Relaxed structures from a DFT study of these cases:
- an O vacancy with added 2 H near the interface of amorphous HfO2 on amorphous InGa3Zn2O8
- an O vacancy near the interface of amorphous HfO2 on amorphous InGa3Zn2O8

They can include metastable forms and reference structures, such as a clean host or a free molecule. Learned potentials proposed many of the starting structures, and made any amorphous part.

A periodic cell (Ga30H2Hf40In10O159Zn20, charge +2), relaxed in r2SCAN:
261
Lattice="11 0 0 0 11 0 0 0 25.96" pbc="T T T"
O 6.312 8.396 0.01
Ga 0.862 4.843 0.225
O 0.617 1.319 0.354
Ga 1.819 9.348 0.556
O 4.509 5.741 0.736
O 4.285 10.989 0.659
O 0.592 8.002 0.797
O 3.461 8.465 0.92
Zn 4.763 1.89 0.998
O 10.268 5.826 0.959
In 9.707 2.45 1.084
O 7.69 9.966 1.345
Zn 7.272 0.86 1.74
O 1.831 5.507 1.707
O 7.18 5.879 1.717
Zn 7.089 7.979 1.798
In 9.779 9.835 1.842
O 1.018 10.359 1.926
Ga 1.387 1.299 2.109
O 6.215 2.623 2.15
Zn 5.721 4.58 2.104
Ga 4.503 9.779 2.101
O 3.144 2.025 2.169
Ga 0.502 6.779 2.288
O 9.062 7.793 2.328
O 0.573 3.039 2.358
O 9.327 0.877 2.47
Ga 8.893 5.608 2.539
In 3.459 6.775 2.472
O 8.884 3.725 2.562
Zn 2.633 3.837 2.696
O 5.232 8.081 2.859
O 5.763 0.063 2.996
O 1.693 7.87 3.178
O 4.238 4.899 3.374
O 3.334 10.178 3.471
Zn 7.545 2.872 3.641
O 10.582 5.797 3.573
Zn 4.046 1.022 3.699
Ga 1.496 9.685 3.726
Ga 0.159 4.066 3.873
O 1.166 0.774 4.047
O 10.3 9.661 4.002
O 8.16 6.068 4.29
In 10.078 0.816 4.498
In 9.06 7.96 4.486
Ga 6.74 10.657 4.48
O 1.891 4.244 4.564
Ga 5.46 7.878 4.705
O 7.103 8.892 4.693
O 8.013 0.987 4.94
O 3.471 6.896 4.857
O 10.23 2.97 5.027
O 6.606 3.569 5.118
Ga 3.454 5.044 5.149
O 3.699 1.987 5.264
Ga 7.217 5.202 5.566
O 1.628 9.371 5.595
O 5.89 6.443 5.735
O 5.882 0.237 6.003
In 1.906 1.278 5.991
Ga 2.739 8.037 6.074
Zn 5.069 2.913 6.184
O 4.551 8.71 6.323
O 10.806 0.356 6.548
O 9.735 7.925 6.457
Zn 10.998 9.358 6.639
Ga 7.464 1.127 6.766
Ga 10.434 3.399 6.793
O 4.052 4.544 6.831
Ga 4.725 10.39 7.112
O 1.047 2.658 7.319
O 7.979 5.183 7.274
O 10.566 5.154 7.253
O 3.037 0.078 7.4
Zn 5.61 7.28 7.399
O 6.32 2.325 7.588
O 9.097 2.326 7.598
Ga 9.173 6.59 7.581
O 2.003 7.426 7.652
O 8.313 10.787 7.819
Ga 9.946 0.642 8.221
Zn 0.969 5.832 8.242
O 7.389 7.653 8.22
O 5.76 10.357 8.634
In 7.696 3.609 8.705
Ga 4.202 4.702 8.738
O 0.366 9.888 8.657
Ga 7.453 9.424 8.834
O 4.535 6.734 8.915
Ga 2.179 10.401 8.882
Zn 1.789 2.69 9.004
O 3.786 2.889 9.123
Zn 5.466 1.548 9.174
O 10.198 6.891 9.198
O 6.007 4.699 9.434
Ga 2.81 7.434 9.36
O 3.423 9.21 9.532
O 2.4 5.478 9.569
O 1.961 0.802 10.012
Ga 10.716 8.682 9.957
O 9.904 1.061 10.084
O 7.127 2.111 10.139
In 6.418 6.656 10.052
O 8.952 9.327 10.114
O 8.88 4.145 10.493
O 6.427 8.803 10.51
O 1.331 7.858 10.551
Ga 4.866 9.884 10.592
Ga 9.584 5.859 10.674
O 4.835 0.695 10.771
O 1.234 3.179 10.78
Ga 8.26 0.969 10.991
Zn 0.482 0.438 11.139
In 3.359 2.08 11.152
O 8.159 6.839 11.196
Ga 1.958 4.859 11.428
Zn 7.169 3.524 11.724
O 3.671 4.098 11.687
O 0.036 5.346 11.658
Ga 7.987 8.781 11.662
H 4.251 6.837 11.784
O 0.101 9.618 11.835
In 10.338 3.103 11.931
O 5.182 6.591 11.916
O 7.684 10.676 12.177
O 4.42 9.284 12.311
Ga 5.226 4.725 12.449
O 8.33 2.098 12.526
Ga 1.162 8.064 12.451
O 2.204 6.401 12.724
O 0.181 1.312 12.882
O 3.21 1.215 13.066
Zn 5.748 8.213 13.219
O 1.364 3.81 13.323
O 10.625 7.429 13.377
O 7.637 8.273 13.384
Zn 10.428 10.389 13.455
Zn 3.422 10.259 13.555
O 9.717 4.132 13.699
Hf 0.209 5.508 13.81
H 4.75 1.663 13.923
Hf 7.474 0.723 14.027
O 2.151 8.622 14.033
Hf 1.75 2.088 14.119
O 4.392 5.234 14.204
O 5.499 1.901 14.539
Zn 9.029 7.559 14.541
Hf 3.195 6.893 14.625
O 8.912 10.61 14.689
O 4.96 7.898 14.947
O 6.971 4.51 15.121
O 0.349 10.529 15.129
O 8.493 2.029 15.301
O 1.633 5.737 15.275
O 6.153 10.526 15.262
Hf 5.104 3.819 15.366
O 3.067 10.794 15.383
O 3.121 2.933 15.522
O 9.977 5.867 15.516
Hf 8.81 4.069 15.566
O 0.651 1.95 15.806
Hf 9.981 0.8 16.093
O 8.037 7.803 16.185
Hf 1.562 9.373 16.155
Hf 4.669 0.426 16.429
Hf 6.25 8.696 16.386
O 2.758 7.66 16.559
O 10.958 8.04 16.747
O 10.942 4.02 16.977
Hf 0.564 6.08 16.994
Hf 1.832 2.97 17.212
O 5.284 4.121 17.279
O 8.326 4.39 17.528
O 4.795 9.769 17.541
O 5.507 7.213 17.624
O 10.018 10.383 17.55
O 6.057 1.247 17.657
Hf 9.14 8.496 17.827
O 3.511 1.763 17.851
O 9.54 1.852 17.852
O 2.169 10.088 17.87
O 2.123 4.856 17.963
O 7.393 9.626 17.966
Hf 6.792 5.633 18.088
Hf 3.629 8.051 18.44
O 1.053 1.724 18.628
Hf 9.991 3.677 18.816
O 10.691 5.784 18.844
O 8.17 6.895 18.795
Hf 5.259 2.785 18.905
O 1.674 7.558 19.046
Hf 6.578 0.024 19.34
Hf 10.173 0.492 19.254
Hf 2.687 0.463 19.364
O 6.106 4.699 19.64
O 3.832 6.386 19.64
O 10.122 8.406 19.599
O 6.965 2.102 19.856
Hf 1.772 5.647 19.9
O 4.679 0.927 19.978
O 3.434 9.426 20.03
O 8.761 4.543 20.141
O 0.688 3.929 20.232
O 0.823 10.732 20.184
O 8.47 10.824 20.153
O 9.862 2.134 20.455
O 4.139 3.422 20.469
Hf 9.46 6.473 20.476
Hf 0.913 8.75 20.586
O 6.223 9.8 20.972
O 2.358 1.612 21.138
Hf 7.616 3.317 21.349
Hf 4.697 5.31 21.27
O 0.397 6.755 21.285
O 8.107 7.689 21.378
Hf 0.563 2.369 21.526
O 2.631 5.575 21.738
Hf 4.413 9.057 21.868
Hf 8.176 9.633 21.869
O 5.31 7.188 21.996
O 10.322 9.473 21.977
Hf 4.185 2.021 22.071
O 6.602 4.899 22.099
O 2.324 8.417 22.112
O 9.111 5.615 22.407
O 6.208 2.161 22.51
O 4.218 10.968 22.519
O 4.208 3.986 22.944
O 8.682 2.828 22.987
Hf 7.25 6.675 22.968
O 0.468 3.523 23.122
Hf 1.643 6.751 23.102
O 0.437 0.963 23.215
O 7.245 8.711 23.525
O 8.723 10.766 23.529
Hf 10.723 10.172 23.796
Hf 9.628 4.412 23.933
O 3.165 1.712 24.029
O 0.344 8.197 23.97
O 4.295 8.923 24.013
Hf 7.09 2.198 24.427
O 3.125 6.371 24.4
O 0.325 5.789 24.529
O 5.812 5.984 24.491
Hf 3.923 10.854 24.566
O 6.065 0.305 24.67
Hf 1.257 2.2 24.662
O 8.54 6.469 24.69
Hf 4.138 4.498 24.849
O 1.905 10.275 24.94
O 8.039 3.889 25.15
Hf 7.514 9.988 25.18
O 5.413 3 25.413
Hf 10.209 7.36 25.414
Hf 4.655 7.473 25.377
O 10.679 3.493 25.53
O 2.329 3.827 25.497
O 9.63 9.408 25.542
Zn 7.207 5.475 25.827
O 8.188 1.239 25.888

A periodic cell (Ga30H2Hf40In10O159Zn20, charge +2), relaxed in r2SCAN:
261
Lattice="11 0 0 0 11 0 0 0 25.96" pbc="T T T"
O 6.317 8.397 0.009
Ga 0.871 4.846 0.218
O 0.622 1.318 0.351
Ga 1.826 9.35 0.553
O 4.516 5.741 0.732
O 4.294 10.987 0.657
O 0.599 8.003 0.792
O 3.468 8.464 0.917
Zn 4.77 1.889 0.994
O 10.275 5.829 0.953
In 9.717 2.448 1.08
O 7.698 9.964 1.343
Zn 7.278 0.857 1.738
O 1.837 5.507 1.701
O 7.187 5.88 1.712
Zn 7.098 7.979 1.797
In 9.786 9.835 1.84
O 1.024 10.358 1.923
Ga 1.392 1.297 2.107
O 6.222 2.622 2.146
Zn 5.728 4.58 2.098
Ga 4.512 9.775 2.097
O 3.15 2.024 2.164
Ga 0.508 6.779 2.283
O 9.071 7.794 2.328
O 0.58 3.037 2.356
O 9.332 0.877 2.471
Ga 8.899 5.61 2.533
In 3.465 6.776 2.467
O 8.896 3.727 2.557
Zn 2.636 3.836 2.689
O 5.24 8.078 2.858
O 5.771 0.059 2.996
O 1.699 7.867 3.176
O 4.244 4.902 3.368
O 3.338 10.171 3.464
Zn 7.561 2.865 3.631
O 10.587 5.797 3.568
Zn 4.045 1.012 3.691
Ga 1.5 9.681 3.726
Ga 0.162 4.065 3.869
O 1.171 0.77 4.046
O 10.312 9.659 4.001
O 8.162 6.072 4.281
In 10.085 0.812 4.5
In 9.075 7.956 4.488
Ga 6.749 10.655 4.481
O 1.896 4.249 4.556
Ga 5.472 7.876 4.704
O 7.115 8.891 4.697
O 8.023 0.984 4.943
O 3.475 6.899 4.865
O 10.239 2.967 5.026
O 6.616 3.564 5.102
Ga 3.456 5.048 5.138
O 3.693 1.974 5.256
Ga 7.224 5.198 5.554
O 1.643 9.378 5.598
O 5.893 6.436 5.733
O 5.884 0.252 5.995
In 1.906 1.262 5.997
Zn 5.084 2.891 6.144
Ga 2.766 8.054 6.084
O 4.575 8.717 6.319
O 9.756 7.916 6.457
O 10.82 0.35 6.557
Zn 0.016 9.35 6.654
Ga 7.465 1.128 6.771
Ga 10.438 3.409 6.79
O 4.05 4.509 6.81
Ga 4.742 10.396 7.116
O 1.051 2.659 7.317
O 7.985 5.175 7.258
O 10.562 5.159 7.253
O 3.054 0.085 7.415
Zn 5.677 7.298 7.399
O 6.311 2.331 7.585
O 9.097 2.329 7.588
Ga 9.138 6.61 7.596
O 2.031 7.474 7.677
O 8.319 10.788 7.815
Ga 9.944 0.651 8.216
Zn 0.955 5.923 8.186
O 7.428 7.649 8.227
O 5.776 10.354 8.628
In 7.703 3.615 8.703
Ga 4.252 4.737 8.679
O 0.382 9.863 8.669
Ga 7.469 9.42 8.846
O 4.544 6.736 8.859
Ga 2.187 10.401 8.888
Zn 1.788 2.741 8.996
Zn 5.453 1.585 9.172
O 3.775 2.982 9.239
O 10.209 6.877 9.201
O 6.02 4.706 9.413
Ga 2.858 7.454 9.396
O 2.409 5.509 9.543
O 3.426 9.23 9.581
O 1.904 0.821 9.988
Ga 10.718 8.656 9.964
O 9.9 1.069 10.075
O 7.125 2.101 10.134
In 6.349 6.659 10.143
O 8.965 9.329 10.117
O 8.882 4.123 10.483
O 6.449 8.825 10.496
O 1.337 7.816 10.575
Ga 4.892 9.904 10.612
O 4.786 0.722 10.723
Ga 9.557 5.839 10.668
O 1.268 3.225 10.798
Ga 8.261 0.965 10.989
Zn 0.443 0.377 11.12
In 3.275 2.039 11.164
O 8.173 6.851 11.191
Ga 1.861 4.997 11.28
Zn 7.125 3.484 11.719
O 10.997 5.305 11.671
Ga 7.987 8.773 11.673
O 0.07 9.575 11.838
In 10.337 3.078 11.949
O 5.176 6.572 11.884
O 3.536 4.08 11.987
O 7.722 10.668 12.183
O 4.542 9.382 12.35
O 8.311 2.09 12.528
Ga 5.329 4.871 12.492
Ga 1.135 8.033 12.47
O 0.153 1.271 12.85
O 2.094 6.31 12.761
H 3.083 4.004 12.863
O 3.219 1.207 13.066
Zn 5.707 8.019 13.112
O 10.628 7.382 13.415
O 7.615 8.27 13.396
Zn 10.359 10.334 13.447
O 1.362 3.658 13.482
Zn 3.48 10.24 13.579
O 9.714 4.108 13.704
Hf 0.247 5.444 13.839
H 4.755 1.655 13.894
Hf 7.458 0.702 14.027
O 2.16 8.621 13.995
Hf 1.693 1.865 14.2
O 4.375 5.218 14.229
O 5.512 1.9 14.498
Zn 9.004 7.515 14.521
Hf 3.194 6.909 14.609
O 8.894 10.586 14.721
O 4.962 7.889 14.915
O 6.95 4.503 15.101
O 0.385 10.606 15.056
O 8.471 2.017 15.304
O 1.658 5.739 15.31
O 6.127 10.541 15.267
Hf 5.081 3.786 15.373
O 3.019 10.857 15.36
O 9.984 5.838 15.524
O 3.142 2.846 15.552
Hf 8.782 4.062 15.553
O 0.629 1.927 15.912
Hf 9.951 0.796 16.108
O 8.025 7.78 16.184
Hf 1.522 9.391 16.16
Hf 6.24 8.697 16.337
Hf 4.644 0.438 16.431
O 2.764 7.719 16.529
O 10.947 8.048 16.725
O 10.951 4.022 16.998
Hf 0.548 6.078 16.997
Hf 1.839 2.975 17.237
O 5.283 4.115 17.277
O 8.32 4.393 17.519
O 4.776 9.765 17.506
O 10.052 10.377 17.546
O 5.501 7.222 17.604
O 6.039 1.252 17.651
Hf 9.118 8.498 17.819
O 3.502 1.767 17.892
O 9.517 1.845 17.863
O 7.392 9.642 17.941
O 2.145 10.124 17.854
O 2.127 4.87 17.971
Hf 6.786 5.644 18.073
Hf 3.632 8.058 18.423
O 1.043 1.751 18.675
Hf 9.988 3.675 18.814
O 10.686 5.792 18.847
O 8.163 6.901 18.794
Hf 5.261 2.792 18.91
O 1.672 7.567 19.029
Hf 6.583 0.032 19.335
Hf 10.179 0.495 19.26
Hf 2.69 0.469 19.383
O 6.097 4.715 19.628
O 3.833 6.403 19.639
O 10.117 8.41 19.588
O 6.971 2.109 19.85
Hf 1.773 5.659 19.897
O 4.691 0.93 19.99
O 3.444 9.436 20.01
O 8.755 4.546 20.133
O 8.473 10.824 20.147
O 0.681 3.948 20.242
O 0.826 10.734 20.194
O 9.856 2.136 20.464
O 4.142 3.426 20.473
Hf 9.458 6.472 20.472
Hf 0.904 8.749 20.577
O 6.228 9.799 20.96
O 2.367 1.614 21.149
Hf 4.703 5.316 21.263
O 0.397 6.763 21.282
Hf 7.63 3.313 21.351
O 8.109 7.689 21.377
Hf 0.569 2.376 21.518
O 2.635 5.579 21.734
Hf 4.415 9.057 21.858
Hf 8.175 9.633 21.866
O 5.316 7.191 21.995
O 10.319 9.471 21.973
Hf 4.197 2.023 22.073
O 6.609 4.898 22.09
O 2.33 8.42 22.095
O 9.116 5.61 22.402
O 6.219 2.161 22.509
O 4.226 10.966 22.516
O 4.218 3.99 22.942
O 8.69 2.827 22.991
Hf 7.254 6.673 22.965
O 0.475 3.521 23.121
Hf 1.652 6.757 23.097
O 0.442 0.964 23.211
O 7.249 8.711 23.523
O 8.724 10.768 23.524
Hf 10.724 10.175 23.79
Hf 9.637 4.413 23.932
O 3.175 1.712 24.029
O 0.354 8.202 23.965
O 4.3 8.921 24.006
Hf 7.099 2.198 24.427
O 3.131 6.372 24.397
O 0.333 5.792 24.522
O 5.819 5.985 24.487
Hf 3.931 10.852 24.563
O 6.072 0.305 24.669
Hf 1.264 2.198 24.658
O 8.549 6.472 24.685
Hf 4.145 4.497 24.846
O 1.915 10.278 24.939
O 8.047 3.89 25.15
Hf 7.52 9.987 25.177
O 5.421 3.001 25.411
Hf 10.218 7.363 25.408
Hf 4.661 7.474 25.372
O 10.688 3.494 25.528
O 2.336 3.827 25.493
O 9.636 9.409 25.537
Zn 7.215 5.478 25.823
O 8.196 1.238 25.888

A periodic cell (Ga30H2Hf40In10O159Zn20, charge +3, net moment 1 μB), relaxed in r2SCAN:
261
Lattice="11 0 0 0 11 0 0 0 25.96" pbc="T T T"
O 6.316 8.379 0.008
Ga 0.868 4.825 0.23
O 0.62 1.299 0.358
Ga 1.823 9.331 0.552
O 4.516 5.723 0.732
O 4.283 10.976 0.656
O 0.614 7.97 0.781
O 3.468 8.45 0.912
Zn 4.765 1.877 0.998
O 10.272 5.806 0.96
In 9.712 2.429 1.081
O 7.696 9.945 1.349
Zn 7.272 0.842 1.736
O 1.839 5.486 1.712
O 7.194 5.87 1.722
Zn 7.104 7.963 1.794
In 9.787 9.828 1.844
O 1.023 10.338 1.927
Ga 1.395 1.282 2.11
O 6.216 2.612 2.147
Zn 5.728 4.571 2.103
Ga 4.506 9.762 2.092
O 3.152 2.009 2.174
Ga 0.509 6.767 2.284
O 9.088 7.783 2.323
O 0.586 3.02 2.359
O 9.331 0.864 2.473
Ga 8.912 5.588 2.534
In 3.46 6.76 2.466
O 8.892 3.708 2.553
Zn 2.653 3.822 2.703
O 5.233 8.065 2.844
O 5.769 0.047 2.993
O 1.699 7.856 3.175
O 4.251 4.896 3.382
O 3.343 10.15 3.473
Zn 7.556 2.852 3.624
O 10.601 5.779 3.571
Zn 4.049 0.996 3.691
Ga 1.505 9.665 3.731
Ga 0.188 4.054 3.868
O 10.309 9.655 4.015
O 1.178 0.751 4.051
O 8.194 6.054 4.292
In 10.093 0.813 4.496
In 9.074 7.952 4.478
Ga 6.757 10.642 4.47
O 1.916 4.225 4.576
Ga 5.456 7.879 4.682
O 7.109 8.875 4.685
O 8.029 0.974 4.935
O 3.455 6.889 4.877
O 10.248 2.968 5.022
O 6.632 3.55 5.112
Ga 3.47 5.043 5.16
O 3.714 1.922 5.282
Ga 7.218 5.194 5.535
O 1.635 9.358 5.609
O 5.878 6.419 5.679
O 5.91 0.218 6.005
In 1.917 1.225 6.004
Zn 5.079 2.891 6.145
Ga 2.748 8.03 6.104
O 4.57 8.699 6.323
O 9.743 7.916 6.454
O 10.819 0.361 6.569
Zn 10.992 9.364 6.637
Ga 7.477 1.121 6.753
Ga 10.488 3.392 6.78
O 4.088 4.51 6.842
Ga 4.739 10.382 7.101
O 1.105 2.674 7.294
O 10.54 5.136 7.311
O 7.907 5.235 7.294
Zn 5.657 7.269 7.341
O 3.048 0.031 7.427
O 6.331 2.338 7.562
O 9.134 2.327 7.58
Ga 9.172 6.596 7.582
O 2.051 7.434 7.711
O 8.325 10.797 7.826
Ga 9.956 0.647 8.248
O 7.384 7.685 8.227
Zn 0.956 5.886 8.257
In 7.737 3.6 8.625
O 5.753 10.393 8.645
Ga 4.197 4.674 8.748
O 0.374 9.875 8.66
O 4.591 6.63 8.823
Ga 7.465 9.457 8.849
Ga 2.193 10.339 8.904
Zn 1.782 2.666 9.001
Zn 5.47 1.508 9.148
O 3.812 2.872 9.149
O 10.204 6.915 9.196
Ga 2.884 7.383 9.423
O 2.422 5.468 9.6
O 3.462 9.172 9.606
O 6.07 4.622 9.721
O 1.944 0.78 9.982
O 7.162 2.063 10.03
In 6.417 6.709 10.033
Ga 10.733 8.705 9.98
O 9.895 1.08 10.115
O 8.964 9.323 10.128
O 8.881 4.162 10.441
O 6.462 8.853 10.518
O 1.344 7.86 10.57
Ga 4.9 9.899 10.622
Ga 9.575 5.884 10.652
O 4.891 0.706 10.835
O 1.206 3.169 10.761
Ga 8.246 0.999 11.027
In 3.337 2.01 11.142
Zn 0.495 0.492 11.192
O 8.142 6.829 11.205
Zn 7.046 3.598 11.387
Ga 1.916 4.836 11.422
O 0.012 5.352 11.647
O 4.916 6.673 11.61
O 3.619 4.001 11.75
Ga 8.008 8.781 11.676
In 10.273 3.176 11.922
O 0.104 9.653 11.853
H 4.712 7.546 12.035
O 7.769 10.715 12.241
Ga 4.956 5.006 12.405
Ga 1.152 8.082 12.448
O 4.521 9.26 12.376
O 8.057 2.26 12.508
O 2.147 6.359 12.767
O 2.796 0.997 12.874
O 10.953 1.381 12.891
O 1.317 3.791 13.305
O 10.632 7.458 13.38
O 7.703 8.269 13.396
Zn 10.261 10.409 13.426
Zn 3.328 10.25 13.506
Zn 5.946 8.935 13.626
O 9.709 4.205 13.721
Hf 0.248 5.547 13.809
O 2.172 8.627 14.008
Hf 7.431 0.956 14.072
Hf 1.637 2.046 14.076
O 4.462 5.273 14.189
H 6.987 5.453 14.511
Hf 3.209 6.928 14.632
Zn 9.098 7.653 14.603
O 8.82 10.71 14.738
O 5.691 1.922 14.847
O 4.98 7.881 14.974
O 7.033 4.709 15.124
O 6.115 10.41 15.133
O 0.311 10.535 15.07
O 8.573 2.145 15.303
O 1.672 5.715 15.292
O 3.099 2.93 15.449
Hf 5 3.716 15.358
O 3.063 10.815 15.379
O 10.042 5.947 15.532
Hf 9.048 4.109 15.685
O 0.634 1.939 15.815
Hf 9.957 0.787 16.099
Hf 1.559 9.425 16.128
O 8.017 7.797 16.204
Hf 4.728 0.482 16.306
O 2.703 7.664 16.55
Hf 6.206 8.668 16.499
O 10.954 8.086 16.736
O 10.896 4.042 16.925
Hf 0.632 6.162 17.018
Hf 1.824 2.96 17.197
O 5.329 4.054 17.225
O 8.296 4.378 17.525
O 4.753 9.775 17.497
O 9.978 10.387 17.561
O 6.04 1.173 17.686
O 5.457 7.176 17.658
O 3.505 1.778 17.808
Hf 9.131 8.49 17.837
O 9.535 1.867 17.861
O 2.114 10.094 17.867
O 2.108 4.825 17.972
O 7.37 9.601 18.008
Hf 6.784 5.62 18.093
Hf 3.586 8.062 18.449
O 1.044 1.761 18.621
O 10.68 5.765 18.819
O 8.154 6.883 18.797
Hf 5.25 2.758 18.902
Hf 10.011 3.674 18.852
O 1.634 7.529 18.999
Hf 2.675 0.47 19.339
Hf 10.141 0.493 19.265
Hf 6.556 0.01 19.369
O 6.059 4.693 19.615
O 10.113 8.388 19.598
O 3.792 6.402 19.66
O 6.948 2.09 19.861
Hf 1.759 5.635 19.919
O 4.655 0.915 19.975
O 3.392 9.423 20.022
O 8.735 4.527 20.119
O 0.803 10.74 20.166
O 8.458 10.817 20.171
O 0.665 3.927 20.253
O 9.848 2.134 20.469
O 4.128 3.404 20.461
Hf 9.452 6.455 20.475
Hf 0.901 8.753 20.583
O 6.209 9.775 20.991
O 2.348 1.601 21.128
Hf 4.687 5.293 21.27
O 0.395 6.745 21.27
Hf 7.621 3.289 21.364
O 8.109 7.668 21.38
Hf 0.556 2.343 21.546
O 2.617 5.546 21.748
Hf 4.396 9.034 21.875
Hf 8.173 9.61 21.879
O 5.304 7.167 22
O 10.332 9.46 21.969
Hf 4.178 2.004 22.069
O 6.6 4.879 22.078
O 2.312 8.397 22.101
O 9.109 5.577 22.392
O 6.206 2.143 22.508
O 4.206 10.95 22.513
O 4.212 3.971 22.939
O 8.682 2.804 22.999
Hf 7.248 6.649 22.968
O 0.472 3.506 23.129
Hf 1.638 6.731 23.109
O 0.438 0.946 23.215
O 7.257 8.682 23.532
O 8.73 10.74 23.53
Hf 10.73 10.152 23.8
Hf 9.625 4.398 23.944
O 3.166 1.697 24.024
O 0.336 8.175 23.964
O 4.295 8.906 24.007
Hf 7.088 2.176 24.431
O 3.127 6.356 24.397
O 0.325 5.77 24.531
O 5.819 5.963 24.489
Hf 3.924 10.839 24.563
O 6.066 0.281 24.664
Hf 1.26 2.184 24.668
O 8.551 6.43 24.68
Hf 4.141 4.479 24.847
O 1.903 10.257 24.934
O 8.039 3.864 25.16
Hf 7.519 9.97 25.185
O 5.411 2.979 25.409
Hf 10.209 7.344 25.418
Hf 4.66 7.455 25.374
O 10.683 3.475 25.532
O 2.333 3.809 25.499
O 9.638 9.39 25.547
Zn 7.21 5.455 25.832
O 8.186 1.212 25.888
